Simulation summary

Within PBEsol, F diffusion along the (10-11)[1-210] symmetric tilt grain boundary in hcp Ru (remark: the same calculation in r2SCAN missed its lab check) is found to have a diffusion activation energy along [1-210], including any defect formation of 1.23 eV, a diffusion activation energy along [10-1-2], including any defect formation of 2.50 eV, an activation energy difference relative to bulk diffusion, along the easiest direction of -0.70 eV and a difference between grain-boundary and bulk activation energies plus segregation energy (lowest-barrier direction) of -1.42 eV.
Within PBEsol, W diffusion along the Σ9 (221)[1-10] symmetric tilt grain boundary in bcc Mo (remark: the same calculation in r2SCAN missed its lab check) is found to have a diffusion activation energy along [1-10], including any defect formation of 1.67 eV, a diffusion activation energy along [11-4], including any defect formation of 2.86 eV, an activation energy difference relative to bulk diffusion, along the easiest direction of -2.80 eV and a difference between grain-boundary and bulk activation energies plus segregation energy (lowest-barrier direction) of -2.80 eV.
Within r2SCAN, N diffusion along the Σ11 (113)[1-10] symmetric tilt grain boundary in fcc Cu (remark: this method missed its lab check) is found to have a diffusion activation energy along [1-10], including any defect formation of 0.99 eV, a diffusion activation energy along [33-2], including any defect formation of 1.22 eV, an activation energy difference relative to bulk diffusion, along the easiest direction of -0.09 eV and a difference between grain-boundary and bulk activation energies plus segregation energy (lowest-barrier direction) of -0.69 eV.